formula & system & theory & remark & transition-state destabilization relative to the clean surface, both energies referenced to the gas (positive = less stable) [eV] \\
\hline
the reaction MoH2Cp2* → MoH2(Cp)* + (Cp)* on Mo(110) precovered with 11.4 O per nm² & 1.75 nm² cell & rev-vdW-DF2 & this method missed its lab check on clean surfaces' barriers; the layer has a lower arrangement that the search missed; the barrier may be far too high, as the path may not begin at the reactant's lowest pose; the clean surface was searched harder than the layer; it binds differently on the clean surface & 4.22 \\
reaction Ru(C6H6)(chd)* → Ru(cyclo[CCHCHCHCHCH])(chd)* + H* on Ru(0001) precovered with 3.8 NH per nm² & 1.59 nm² cell, chd: 1,3-cyclohexadiene & RPBE//rev-vdW-DF2 & - & 0.65 \\